First-principles data

Compound, System, Theory, Remark, ΔEB(In 3d) relative to the In average in the defect-free film (mean of 16 sites) [eV], "Lowest In 3d core-level shift among 16 sites, relative to the mean In 3d binding energy of the defect-free film [eV]", "Eb(In 3d, highest of 16 sites) − Eb(In 3d, defect-free film mean) [eV]", "In 3d binding energy shift scatter (1σ, 16 sites) [eV]", Mean In 3d binding energy of the 7 sites bound to 5 O minus that of all In atoms in the defect-free film [eV], Mean In 3d binding energy of the 7 sites bound to 6 O minus that of all In atoms in the defect-free film [eV]
low-density amorphous structure of InGaZnO₄ at 5.24 grams per cubic centimetre, "random atom, defect-free", HSE06 ΔSCF on r2SCAN geometries, not checked against measurements; a learned potential made the glass, -0.04, -0.54, 0.50, 0.26, -0.07, -0.06